Computed values

compound & case & method & remark & result \\
\hline
Sn on Ga's site with added H near the interface of amorphous SiO2 on amorphous InGaZnO4 & 0.2 Å into the amorphous InGaZnO4 from interface 1 & HSE06 & one site in one model; not checked against measurements & H binding energy with EF at the valence band edge of a-InGaZnO₄ (free-atom reference, positive = bound) 5.30 eV; binding energy of H relative to a free H atom (positive if bound), Fermi level at midgap of amorphous InGaZnO₄ 3.98 eV; energy gain on capture of a free H atom (positive if bound), Fermi level at the a-InGaZnO₄ conduction band minimum 2.67 eV \\
Si dangling bond (backed by two O and one Si) with added H near the interface of SiO2 on Si(110) & at a depth of 1.4 Å in amorphous SiO₂ from interface 1 & r2SCAN & one site in one model; a lower structure may be missing; the same calculation in HSE06 missed its lab check & Eb(H) at constant q = 0 (vs. free H atom, Eb > 0 means bound) 3.83 eV; H binding energy with respect to the isolated atom, Fermi energy at the valence-band edge of Si (positive if binding is favourable) 3.54 eV; H detachment energy to a free atom (electron chemical potential at Si midgap, positive if bound) 3.83 eV; energy gained on binding a free hydrogen atom when the Fermi level lies at the conduction band minimum of silicon 3.83 eV \\
Ga vacancy plus added H near the amorphous Al₂O₃/amorphous InGaZnO₄ interface & at a depth of 2.2 Å in amorphous InGaZnO₄ from interface 1 & HISS & one site in one model; includes a wider rearrangement of the stack; the passivant doesn't stay bonded at the defect; an unsure charge correction; not checked against measurements & H binding energy with EF at the valence band edge of a-InGaZnO₄ (free-atom reference, positive = bound) 6.69 eV \\
Si dangling bond (Si_3≡Si•) with added H near the HfO₂/Si(001) interface & d = 0.6 Å into Si, interface 1: upper Si(001)/HfO₂ & HSE06 & one site in one model; a lower structure may be missing; this method missed its lab check & Eb(H) at constant q = 0 (vs. free H atom, Eb > 0 means bound) 3.29 eV; H detachment energy to a free atom (electron chemical potential at Si midgap, positive if bound) 3.29 eV; energy gained on binding a free hydrogen atom when the Fermi level lies at the conduction band minimum of silicon 3.02 eV \\